{"compound": "ordered In0.25Al0.75As", "space_group": "P-43m, No. 215", "system": "Bi dopant on an As site, alloy with ordered site occupancies", "method": "DFT-r2SCAN", "Q_Bader(Bi), q = +1 [e]": -1.19, "Q_Bader(Bi), q = 0 [e]": -1.44}